Simulation summary

Crystal, System, Theory, Remark, Electric quadrupole coupling constant C_Q of the O-17 nucleus [MHz]
a-InGaZnO₄ at a low density of 5.24 g/cm³, "O atom (bonded to 1 In, 1 Ga and 1 Zn; 2.71 Å from the defect) at an O vacancy (charge 0; the missing O was bonded to 1 In, 1 Ga and 1 Zn; nearest metals Zn at 1.6 Å, Ga at 1.8 Å, In at 2.5 Å, Zn at 2.6 Å and In at 3.1 Å)", LAK on r2SCAN geometries, such values missed their lab check; a learned potential made the glass, 4.25